Relaxed structures from a DFT study of these cases:
- a Ge vacancy with added 2 H near the interface of pseudomorphic Si0.5Ge0.5 on Si(001)
- a Ge vacancy near the interface of pseudomorphic Si0.5Ge0.5 on Si(001)

They can include metastable forms and reference structures, such as a clean host or a free molecule. Learned potentials proposed many of the starting structures, and made any amorphous part.

A periodic cell (Ge59H2Si180), relaxed in r2SCAN:
241
Lattice="12.174 0 0 0 12.174 0 0 0 33.1968" pbc="T T T"
Ge 7.921 0.587 0.707
Si 11.601 1.808 0.692
Si 3.056 3.015 0.747
Si 6.685 4.259 0.682
Ge 10.356 5.462 0.681
Ge 1.847 6.662 0.731
Si 5.479 7.959 0.703
Ge 9.131 9.153 0.715
Ge 0.644 10.3 0.722
Si 4.281 11.565 0.743
Ge 0.042 0.011 2.13
Si 3.67 1.201 2.13
Ge 7.269 2.448 2.119
Ge 11.014 3.62 2.114
Si 2.433 4.811 2.129
Ge 6.092 6.101 2.064
Ge 9.805 7.308 2.142
Si 1.255 8.485 2.147
Si 4.915 9.757 2.114
Si 8.501 10.951 2.14
Si 1.883 0.6 3.531
Si 5.469 1.787 3.53
Ge 9.147 3.031 3.533
Si 0.647 4.246 3.534
Ge 4.254 5.466 3.516
Ge 7.92 6.713 3.535
Si 11.658 7.864 3.531
Ge 3.093 9.129 3.534
Si 6.71 10.351 3.528
Ge 10.337 11.541 3.527
Si 0.051 6.053 4.904
Si 3.697 7.287 4.936
Si 7.312 8.541 4.909
Ge 11.015 9.68 4.922
Si 2.494 10.986 4.919
Si 6.118 12.17 4.908
Ge 9.751 1.202 5.003
Ge 1.25 2.417 4.956
Ge 4.894 3.615 4.959
Ge 8.527 4.861 4.977
Si 7.883 0.612 6.349
Ge 1.878 6.647 6.322
Ge 5.535 7.869 6.339
Ge 9.145 9.053 6.335
Ge 0.67 10.392 6.345
Si 4.308 11.582 6.273
Si 11.602 1.803 6.385
Si 3.068 3.046 6.372
Si 6.724 4.208 6.372
Ge 10.425 5.458 6.362
Ge 3.706 1.199 7.733
Si 7.307 2.416 7.746
Si 11.027 3.611 7.744
Ge 4.892 9.769 7.701
Ge 8.57 10.957 7.713
Si 0.035 0.017 7.782
Si 2.505 4.843 7.756
Ge 6.18 6.016 7.824
Si 9.756 7.248 7.787
Ge 1.233 8.499 7.757
Si 1.869 0.598 9.129
Ge 9.175 3.021 9.123
Si 10.401 11.5 9.118
Si 5.518 1.856 9.152
Ge 0.669 4.24 9.163
Si 4.293 5.436 9.159
Si 8.044 6.618 9.24
Ge 11.555 7.87 9.206
Ge 3.072 9.158 9.169
Ge 6.735 10.347 9.158
Ge 9.749 1.121 10.511
Si 1.33 2.393 10.521
Si 4.887 3.64 10.544
Si 2.426 10.994 10.531
Ge 6.135 0.048 10.578
Si 0.089 6.058 10.605
Ge 3.732 7.287 10.556
Ge 7.365 8.475 10.576
Si 10.943 9.729 10.555
Ge 8.742 4.81 10.729
Ge 11.659 1.719 11.846
Si 3.077 3.061 11.946
Si 1.898 6.684 11.923
Ge 0.601 10.365 11.929
Ge 4.23 11.609 11.947
Si 7.961 0.602 12.009
Ge 6.726 4.218 11.97
Si 5.532 7.89 11.969
Si 9.163 9.155 11.967
Ge 10.71 5.366 12.287
H 11.228 2.966 12.613
Si 3.637 1.265 13.342
Si 2.412 4.88 13.311
Ge 1.216 8.488 13.331
Ge 4.89 9.73 13.331
Si 7.32 2.4 13.383
Ge 6.058 6.072 13.407
Ge 9.731 7.313 13.393
Si 8.564 10.956 13.358
Si 12.15 12.15 13.371
H 10.219 3.418 14.155
Si 0.393 4.463 14.448
Ge 1.791 0.665 14.717
Ge 5.457 1.833 14.772
Si 4.181 5.467 14.772
Si 7.899 6.673 14.791
Ge 11.528 8.028 14.825
Ge 3.047 9.112 14.777
Ge 6.723 10.389 14.767
Si 10.335 11.592 14.752
Si 8.989 3.043 14.887
Ge 1.034 2.602 15.982
Ge 12.139 6.096 16.136
Si 6.05 0.008 16.191
Ge 9.659 1.198 16.199
Si 4.813 3.684 16.152
Si 8.447 4.888 16.203
Si 3.627 7.273 16.173
Ge 7.295 8.504 16.185
Si 10.921 9.846 16.2
Ge 2.406 10.992 16.181
Si 11.518 1.872 17.529
Si 2.945 3.103 17.455
Si 6.62 4.288 17.549
Si 10.292 5.48 17.542
Si 1.809 6.711 17.545
Si 7.833 0.591 17.587
Si 5.425 7.91 17.554
Si 9.128 9.163 17.564
Si 0.561 10.392 17.568
Si 4.245 11.59 17.561
Si 12.146 0.054 18.904
Si 3.581 1.27 18.855
Si 7.251 2.456 18.905
Si 10.908 3.671 18.912
Si 2.398 4.884 18.898
Si 6.041 6.102 18.926
Si 9.722 7.319 18.904
Si 1.178 8.541 18.897
Si 4.832 9.749 18.909
Si 8.477 10.959 18.938
Si 5.413 1.858 20.247
Si 1.798 0.639 20.265
Si 9.084 3.059 20.27
Si 0.572 4.276 20.264
Si 4.219 5.488 20.279
Si 7.886 6.714 20.265
Si 11.541 7.923 20.272
Si 3.005 9.146 20.266
Si 6.653 10.346 20.285
Si 10.318 11.597 20.266
Si 6.038 0.022 21.612
Si 9.703 1.237 21.635
Si 1.189 2.457 21.632
Si 4.835 3.668 21.639
Si 8.493 4.888 21.631
Si 12.151 6.099 21.635
Si 3.616 7.32 21.632
Si 7.276 8.527 21.642
Si 10.932 9.761 21.622
Si 2.405 10.978 21.624
Si 7.873 0.621 22.982
Si 11.537 1.841 22.992
Si 3.014 3.057 22.999
Si 6.67 4.273 22.994
Si 10.324 5.489 22.992
Si 1.8 6.707 23
Si 5.449 7.916 22.996
Si 9.11 9.144 22.99
Si 0.583 10.364 22.989
Si 4.231 11.577 22.989
Si 8.495 10.97 24.348
Si 12.15 0.014 24.354
Si 3.629 1.228 24.355
Si 7.284 2.445 24.354
Si 10.937 3.666 24.358
Si 2.415 4.882 24.362
Si 6.065 6.095 24.36
Si 9.722 7.317 24.354
Si 1.195 8.537 24.354
Si 4.848 9.749 24.35
Si 1.806 0.618 25.716
Si 5.461 1.831 25.715
Si 9.114 3.047 25.717
Si 0.591 4.272 25.721
Si 4.245 5.481 25.723
Si 7.899 6.701 25.716
Si 11.548 7.923 25.72
Si 3.026 9.138 25.713
Si 6.677 10.351 25.713
Si 10.325 11.574 25.713
Si 6.075 0.004 27.075
Si 9.729 1.224 27.083
Si 1.208 2.446 27.08
Si 4.861 3.654 27.082
Si 8.512 4.873 27.081
Si 12.163 6.098 27.084
Si 3.639 7.311 27.076
Si 7.293 8.526 27.078
Si 10.941 9.75 27.08
Si 2.424 10.965 27.074
Si 7.902 0.608 28.441
Si 11.562 1.828 28.443
Si 3.038 3.046 28.443
Si 6.69 4.256 28.444
Si 10.34 5.478 28.444
Si 1.82 6.702 28.445
Si 5.468 7.909 28.435
Si 9.119 9.134 28.443
Si 0.603 10.355 28.436
Si 4.252 11.567 28.437
Si 0.011 0.005 29.805
Si 3.65 1.217 29.803
Si 7.299 2.428 29.81
Si 10.96 3.652 29.807
Si 2.439 4.875 29.805
Si 6.079 6.083 29.801
Si 9.73 7.305 29.803
Si 1.217 8.534 29.802
Si 4.868 9.736 29.791
Si 8.519 10.962 29.808
Si 1.84 0.602 31.179
Si 5.469 1.823 31.174
Si 9.135 3.031 31.164
Si 0.623 4.25 31.165
Si 4.263 5.476 31.178
Si 7.902 6.692 31.164
Si 11.565 7.914 31.154
Si 3.052 9.131 31.165
Si 6.687 10.345 31.159
Si 10.361 11.567 31.158
Si 9.775 1.216 32.529
Si 1.245 2.43 32.544
Si 4.854 3.643 32.547
Si 8.496 4.851 32.512
Si 0.016 6.087 32.497
Si 3.678 7.316 32.532
Si 7.289 8.52 32.521
Si 10.969 9.741 32.511
Si 2.482 10.954 32.541
Si 6.066 12.16 32.525

A periodic cell (Ge59H2Si180), relaxed in r2SCAN:
241
Lattice="12.174 0 0 0 12.174 0 0 0 33.1968" pbc="T T T"
Ge 7.909 0.598 0.694
Si 11.587 1.822 0.683
Si 3.04 3.027 0.735
Si 6.67 4.271 0.677
Ge 10.339 5.477 0.675
Ge 1.826 6.677 0.719
Si 5.46 7.968 0.689
Ge 9.112 9.167 0.706
Ge 0.624 10.315 0.705
Si 4.265 11.577 0.726
Ge 0.022 0.023 2.116
Si 3.648 1.21 2.113
Ge 7.251 2.455 2.106
Ge 10.992 3.633 2.104
Si 2.407 4.824 2.11
Ge 6.072 6.117 2.054
Ge 9.78 7.324 2.134
Si 1.225 8.503 2.128
Si 4.889 9.767 2.093
Si 8.477 10.965 2.13
Si 1.861 0.614 3.518
Si 5.446 1.792 3.507
Ge 9.122 3.047 3.522
Si 0.623 4.263 3.521
Ge 4.222 5.486 3.491
Ge 7.893 6.738 3.53
Si 11.63 7.887 3.52
Ge 3.057 9.159 3.506
Si 6.676 10.361 3.507
Ge 10.315 11.559 3.51
Ge 1.22 2.43 4.939
Ge 4.861 3.625 4.915
Si 0.022 6.072 4.886
Si 3.654 7.319 4.894
Si 7.281 8.57 4.904
Ge 10.989 9.706 4.911
Si 2.463 11.004 4.912
Si 6.068 12.168 4.89
Ge 9.718 1.214 4.987
Ge 8.494 4.881 4.962
Si 7.836 0.607 6.308
Si 3.048 3.056 6.338
Si 6.67 4.229 6.332
Ge 10.393 5.484 6.342
Ge 1.85 6.679 6.293
Ge 5.472 7.911 6.299
Ge 9.119 9.097 6.328
Ge 0.639 10.418 6.34
Si 4.262 11.598 6.284
Si 11.569 1.819 6.367
Ge 3.643 1.225 7.741
Si 7.226 2.407 7.67
Si 10.987 3.63 7.716
Si 2.497 4.867 7.696
Ge 1.203 8.52 7.743
Ge 4.849 9.783 7.713
Ge 8.543 10.998 7.725
Si 12.172 0.043 7.783
Ge 6.094 6.051 7.755
Si 9.726 7.284 7.76
Ge 9.083 2.994 9.011
Si 5.476 1.864 9.136
Ge 0.674 4.269 9.083
Si 4.248 5.454 9.141
Si 7.94 6.677 9.127
Si 10.373 11.557 9.144
Si 1.799 0.649 9.157
Ge 11.526 7.903 9.194
Ge 3.022 9.173 9.188
Ge 6.706 10.359 9.158
Ge 9.727 1.218 10.531
Si 1.241 2.475 10.545
Si 4.833 3.646 10.524
Ge 8.543 4.821 10.497
Si 0.049 6.043 10.541
Si 2.382 11.036 10.536
Ge 6.105 0.06 10.569
Ge 3.659 7.277 10.573
Ge 7.331 8.475 10.567
Si 10.911 9.761 10.564
Ge 11.461 2.229 11.906
Si 3.035 3.086 11.94
Ge 6.681 4.196 11.936
Ge 10.523 5.053 11.888
Ge 0.526 10.536 11.944
Ge 4.204 11.624 11.947
Si 7.95 0.57 11.993
Si 1.802 6.7 11.952
Si 5.497 7.878 11.962
Si 9.177 9.036 11.97
Si 12.052 0.261 13.349
Si 3.613 1.286 13.341
Ge 9.794 7.066 13.322
Ge 1.185 8.583 13.317
Ge 4.883 9.733 13.322
Si 8.582 10.9 13.338
Si 7.298 2.375 13.366
Si 2.46 4.908 13.351
Ge 6.085 6.064 13.396
H 10.122 3.432 14.038
H 11.764 3.925 14.035
Ge 1.781 0.666 14.719
Si 10.343 11.596 14.728
Ge 5.447 1.827 14.767
Si 0.754 4.331 14.839
Si 4.239 5.471 14.782
Si 7.941 6.629 14.768
Ge 11.54 7.93 14.773
Ge 3.051 9.099 14.771
Ge 6.735 10.374 14.751
Si 8.968 3.027 14.861
Si 10.939 9.796 16.14
Si 6.074 0.001 16.179
Ge 9.692 1.2 16.189
Ge 1.244 2.48 16.229
Si 4.86 3.678 16.172
Si 8.475 4.866 16.21
Ge 0.034 6.108 16.222
Si 3.654 7.269 16.179
Ge 7.333 8.484 16.155
Ge 2.417 10.977 16.164
Si 5.465 7.898 17.541
Si 9.155 9.155 17.542
Si 0.571 10.356 17.542
Si 7.862 0.594 17.581
Si 11.544 1.843 17.568
Si 3.094 3.063 17.594
Si 6.661 4.277 17.566
Si 10.322 5.463 17.552
Si 1.866 6.72 17.6
Si 4.269 11.579 17.551
Si 12.16 0.01 18.911
Si 3.67 1.22 18.932
Si 7.282 2.443 18.921
Si 10.938 3.659 18.93
Si 2.45 4.881 18.945
Si 6.07 6.097 18.931
Si 9.746 7.314 18.899
Si 1.215 8.548 18.922
Si 4.864 9.737 18.899
Si 8.505 10.95 18.924
Si 1.821 0.615 20.269
Si 5.478 1.832 20.301
Si 9.112 3.048 20.282
Si 0.604 4.267 20.278
Si 4.261 5.491 20.309
Si 7.914 6.71 20.266
Si 11.565 7.915 20.274
Si 3.042 9.15 20.277
Si 6.682 10.34 20.279
Si 10.335 11.574 20.275
Si 9.728 1.222 21.641
Si 1.212 2.439 21.635
Si 8.514 4.882 21.635
Si 12.172 6.093 21.64
Si 3.644 7.323 21.647
Si 7.298 8.523 21.642
Si 10.949 9.744 21.632
Si 2.433 10.971 21.64
Si 6.086 12.171 21.644
Si 4.868 3.659 21.657
Si 7.909 0.608 23.004
Si 11.559 1.832 22.996
Si 3.034 3.049 23.002
Si 6.696 4.271 23.006
Si 10.343 5.484 22.996
Si 1.819 6.706 23.003
Si 5.473 7.92 23.005
Si 9.126 9.136 22.998
Si 0.602 10.355 22.993
Si 4.257 11.574 23.003
Si 12.167 0.006 24.357
Si 3.648 1.226 24.361
Si 7.304 2.439 24.361
Si 10.952 3.659 24.358
Si 2.428 4.877 24.36
Si 6.081 6.094 24.366
Si 9.735 7.309 24.359
Si 1.208 8.531 24.36
Si 4.865 9.747 24.361
Si 8.519 10.959 24.364
Si 1.82 0.617 25.717
Si 5.475 1.833 25.718
Si 9.129 3.046 25.721
Si 0.602 4.27 25.72
Si 4.255 5.481 25.721
Si 7.91 6.7 25.722
Si 11.558 7.921 25.722
Si 3.037 9.137 25.717
Si 6.691 10.352 25.721
Si 10.344 11.57 25.722
Si 6.083 0.006 27.078
Si 9.737 1.222 27.084
Si 1.214 2.444 27.078
Si 4.868 3.656 27.081
Si 8.518 4.872 27.082
Si 12.168 6.095 27.083
Si 3.643 7.309 27.076
Si 7.299 8.525 27.081
Si 10.95 9.746 27.084
Si 2.431 10.965 27.074
Si 7.906 0.614 28.44
Si 11.566 1.833 28.441
Si 3.041 3.05 28.439
Si 6.693 4.261 28.443
Si 10.343 5.482 28.443
Si 1.821 6.704 28.442
Si 5.47 7.911 28.434
Si 9.122 9.138 28.444
Si 0.608 10.357 28.436
Si 4.255 11.572 28.435
Si 0.009 0.008 29.8
Si 3.647 1.223 29.799
Si 7.297 2.434 29.807
Si 10.957 3.656 29.804
Si 2.435 4.878 29.8
Si 6.076 6.087 29.799
Si 9.726 7.308 29.8
Si 1.214 8.536 29.798
Si 4.864 9.739 29.787
Si 8.516 10.966 29.803
Si 11.556 7.923 31.147
Si 1.834 0.61 31.172
Si 5.463 1.833 31.168
Si 9.129 3.041 31.16
Si 0.616 4.259 31.16
Si 4.256 5.483 31.171
Si 7.895 6.7 31.16
Si 3.046 9.137 31.157
Si 6.681 10.353 31.152
Si 10.354 11.577 31.15
Si 9.766 1.224 32.521
Si 1.233 2.438 32.535
Si 4.843 3.652 32.54
Si 8.483 4.859 32.507
Si 0 6.096 32.489
Si 3.663 7.322 32.522
Si 7.275 8.528 32.513
Si 10.953 9.75 32.5
Si 2.469 10.961 32.529
Si 6.055 12.169 32.515

A periodic cell (Ge59H2Si180, charge +1, net moment 1 μB), relaxed in r2SCAN:
241
Lattice="12.174 0 0 0 12.174 0 0 0 33.1968" pbc="T T T"
Ge 7.907 0.591 0.693
Si 11.587 1.816 0.682
Si 3.04 3.021 0.737
Si 6.671 4.264 0.677
Ge 10.339 5.469 0.674
Ge 1.825 6.671 0.718
Si 5.457 7.962 0.689
Ge 9.109 9.16 0.705
Ge 0.621 10.309 0.704
Si 4.262 11.571 0.727
Ge 0.019 0.019 2.119
Si 3.646 1.204 2.115
Ge 7.249 2.45 2.108
Ge 10.992 3.629 2.107
Si 2.406 4.82 2.112
Ge 6.069 6.111 2.055
Ge 9.776 7.318 2.135
Si 1.22 8.498 2.129
Si 4.885 9.761 2.095
Si 8.473 10.959 2.132
Si 1.859 0.606 3.519
Si 5.446 1.784 3.509
Ge 9.124 3.038 3.522
Si 0.625 4.256 3.524
Ge 4.224 5.479 3.494
Ge 7.893 6.729 3.532
Si 11.628 7.878 3.521
Ge 3.054 9.151 3.509
Si 6.673 10.353 3.509
Ge 10.313 11.552 3.509
Ge 1.219 2.423 4.943
Ge 4.86 3.619 4.92
Si 0.02 6.067 4.89
Si 3.65 7.312 4.897
Si 7.276 8.562 4.908
Ge 10.983 9.699 4.914
Si 2.458 10.997 4.916
Si 6.065 12.161 4.895
Ge 9.716 1.208 4.992
Ge 8.492 4.873 4.965
Si 7.836 0.599 6.311
Si 3.049 3.048 6.343
Si 6.672 4.22 6.337
Ge 10.394 5.472 6.346
Ge 1.85 6.671 6.299
Ge 5.471 7.901 6.306
Ge 9.117 9.087 6.332
Ge 0.636 10.408 6.344
Si 4.26 11.59 6.286
Si 11.57 1.81 6.369
Ge 3.642 1.217 7.746
Si 7.226 2.4 7.679
Si 10.988 3.621 7.722
Si 2.496 4.86 7.702
Ge 1.198 8.512 7.749
Ge 4.843 9.775 7.717
Ge 8.537 10.989 7.732
Si 12.169 0.035 7.788
Ge 6.091 6.042 7.762
Si 9.722 7.273 7.764
Ge 9.086 2.984 9.017
Si 5.475 1.855 9.14
Ge 0.674 4.258 9.09
Si 4.248 5.444 9.148
Si 7.941 6.665 9.136
Si 10.372 11.548 9.148
Si 1.798 0.639 9.16
Ge 11.524 7.893 9.2
Ge 3.021 9.164 9.194
Ge 6.703 10.347 9.163
Ge 9.722 1.208 10.538
Si 4.83 3.638 10.53
Ge 8.537 4.808 10.506
Si 0.05 6.034 10.547
Si 2.377 11.027 10.54
Ge 6.099 0.05 10.572
Si 1.241 2.465 10.55
Ge 3.656 7.27 10.578
Ge 7.325 8.465 10.573
Si 10.905 9.751 10.568
Ge 11.461 2.212 11.911
Si 3.033 3.077 11.945
Ge 6.676 4.186 11.943
Ge 10.52 5.052 11.894
Ge 0.525 10.524 11.949
Si 7.945 0.56 11.996
Si 1.803 6.691 11.959
Si 5.496 7.868 11.969
Si 9.174 9.03 11.975
Ge 4.201 11.613 11.951
Si 3.609 1.277 13.344
Ge 9.789 7.06 13.325
Ge 1.18 8.575 13.322
Ge 4.877 9.725 13.327
Si 8.575 10.891 13.341
Si 12.047 0.25 13.353
Si 7.293 2.365 13.369
Si 2.458 4.9 13.356
Ge 6.082 6.056 13.402
H 10.117 3.418 14.028
H 11.756 3.935 14.026
Ge 1.779 0.656 14.722
Si 10.338 11.589 14.732
Ge 5.442 1.818 14.77
Si 0.746 4.326 14.839
Si 4.236 5.463 14.787
Si 7.939 6.621 14.772
Ge 11.538 7.924 14.778
Ge 3.049 9.09 14.777
Ge 6.732 10.365 14.756
Si 8.966 3.019 14.859
Si 10.932 9.789 16.142
Ge 9.687 1.194 16.19
Ge 1.234 2.474 16.227
Si 4.855 3.67 16.175
Si 8.473 4.857 16.21
Ge 0.03 6.102 16.227
Si 3.65 7.261 16.184
Ge 7.328 8.476 16.159
Ge 2.41 10.969 16.167
Si 6.068 12.167 16.181
Si 5.462 7.891 17.545
Si 9.152 9.148 17.546
Si 0.567 10.349 17.546
Si 7.858 0.587 17.583
Si 11.539 1.836 17.57
Si 3.087 3.055 17.593
Si 6.659 4.268 17.567
Si 10.319 5.456 17.555
Si 1.863 6.713 17.604
Si 4.266 11.571 17.555
Si 12.153 0.003 18.913
Si 3.661 1.214 18.932
Si 7.276 2.436 18.922
Si 10.933 3.652 18.932
Si 2.443 4.873 18.947
Si 6.066 6.089 18.933
Si 9.741 7.307 18.901
Si 1.209 8.541 18.924
Si 4.858 9.73 18.901
Si 8.499 10.944 18.926
Si 1.816 0.608 20.271
Si 5.472 1.825 20.302
Si 9.107 3.041 20.284
Si 0.599 4.26 20.28
Si 4.258 5.483 20.309
Si 7.909 6.703 20.269
Si 11.56 7.908 20.276
Si 3.038 9.143 20.28
Si 6.678 10.333 20.282
Si 10.331 11.567 20.278
Si 9.722 1.216 21.642
Si 1.206 2.432 21.637
Si 8.509 4.876 21.636
Si 12.166 6.087 21.642
Si 3.638 7.316 21.648
Si 7.292 8.516 21.644
Si 10.944 9.738 21.634
Si 2.427 10.964 21.642
Si 6.08 12.165 21.645
Si 4.862 3.652 21.659
Si 7.904 0.603 23.006
Si 11.554 1.825 22.998
Si 3.03 3.043 23.004
Si 6.691 4.264 23.008
Si 10.338 5.478 22.998
Si 1.815 6.699 23.005
Si 5.469 7.913 23.006
Si 9.122 9.129 23
Si 0.597 10.348 22.996
Si 4.253 11.568 23.004
Si 12.162 0 24.358
Si 3.642 1.22 24.363
Si 7.298 2.434 24.362
Si 10.946 3.653 24.359
Si 2.423 4.871 24.362
Si 6.076 6.088 24.367
Si 9.729 7.304 24.361
Si 1.203 8.526 24.361
Si 4.86 9.741 24.363
Si 8.513 10.953 24.365
Si 1.816 0.611 25.718
Si 5.471 1.827 25.72
Si 9.125 3.041 25.722
Si 0.598 4.264 25.721
Si 4.25 5.475 25.723
Si 7.906 6.694 25.723
Si 11.554 7.915 25.723
Si 3.033 9.131 25.718
Si 6.686 10.346 25.722
Si 10.339 11.565 25.723
Si 6.078 0.001 27.079
Si 9.732 1.217 27.085
Si 1.209 2.439 27.079
Si 4.862 3.651 27.082
Si 8.513 4.866 27.083
Si 12.163 6.09 27.084
Si 3.638 7.304 27.077
Si 7.294 8.52 27.082
Si 10.945 9.741 27.085
Si 2.425 10.96 27.076
Si 7.902 0.608 28.44
Si 11.563 1.827 28.442
Si 3.037 3.044 28.44
Si 6.69 4.255 28.444
Si 10.339 5.476 28.443
Si 1.817 6.699 28.442
Si 5.466 7.906 28.434
Si 9.117 9.132 28.444
Si 0.604 10.352 28.436
Si 4.252 11.566 28.436
Si 0.005 0.004 29.801
Si 3.643 1.218 29.799
Si 7.293 2.429 29.808
Si 10.953 3.651 29.804
Si 2.431 4.873 29.8
Si 6.071 6.082 29.799
Si 9.721 7.303 29.8
Si 1.209 8.531 29.799
Si 4.859 9.735 29.787
Si 8.511 10.962 29.804
Si 11.553 7.917 31.147
Si 10.35 11.571 31.15
Si 1.831 0.604 31.172
Si 5.461 1.827 31.168
Si 9.127 3.035 31.16
Si 0.614 4.253 31.159
Si 4.253 5.477 31.171
Si 7.892 6.694 31.159
Si 3.042 9.132 31.157
Si 6.677 10.348 31.151
Si 9.763 1.22 32.522
Si 1.231 2.434 32.535
Si 4.84 3.647 32.541
Si 8.48 4.855 32.506
Si 12.171 6.091 32.489
Si 3.659 7.317 32.521
Si 7.27 8.523 32.512
Si 10.948 9.746 32.501
Si 2.466 10.957 32.53
Si 6.051 12.165 32.516
